DFT results

Formula & Space group & Method & Remark & ω$_{max}$(Γ) [cm-1] \\
\hline
Hf$_{4}$Rb$_{4}$Ge$_{3}$O$_{16}$ & P1 & r²SCANh & without LO-TO splitting & 862 \\
LiGaAl3P3Se2 & Cmc21 & r²SCANh & without LO-TO splitting & 475 \\
Mo$_{3}$WBi$_{12}$Te$_{2}$O$_{36}$ & P1 & DFT (r2SCAN) & without LO-TO splitting & 952 \\
Ni$_{3}$Zr$_{3}$Sb$_{4}$ & I$\bar{4}$3d & DFT (r2SCAN) & without LO-TO splitting & 273 \\